Compound  Space group  System  Theory  Result
Ag3Co5  P2/m  neutral C(i) center, in the silver-rich limit, using a cell of 32 atoms  PBEsol  formation enthalpy 1.12 eV
(11-20)-oriented Zn2MgSSe2 surface  P3m1  6.0 Å thick layer  HSE06  γ_surf 0.43 J m⁻²